[r²SCAN] an O vacancy with added 2 H near the interface of SiO2 on Si(001) (model 2), 5.2 Å into the amorphous SiO2 from interface 1 (remark: one site in one model; shallow levels aren't counted): stable charge across the gap of Si = 0.00 e
[TASK] regular Hf atom (as a self-trapping site) near the interface of La-doped HfO2/SiO2 on Si(001), 3.9 Å into the amorphous HfO2 from interface 2, the first interface of SiO2 with HfO2, at a site bonded to 5 O (remark: one site in one model; shallow levels aren't counted): stable charge across the gap of Si = 0.00 e